Within HISS+SOC, ZrCuSiP [P4/nmm] is found to have a calculated VBM–CBM gap of 0.0 eV.

Within PET-MAD-S 1.6 (machine-learned potential), Pb2Ag2SeTeF2 [P4mm] is found to have an E_f of -1.2 eV atom⁻¹.